Compound	Case	Functional	Remark	Binding energy (positive if bound) relative to interstitial H 3.5 Å into the amorphous HfO2, Fermi level at mid-gap of amorphous La2O3 [eV]
O vacancy with added H near the amorphous La2O3/amorphous HfO2 interface	0.5 Å from interface 1 on the amorphous HfO2 side	hybrid DFT (HSE06)	one site in one model; a lower structure may be missing; the passivant doesn't stay bonded at the defect; binding against interstitial H probably comes from the glass's unlike sites, not an attraction; includes a wider rearrangement of the stack; not checked against measurements	0.81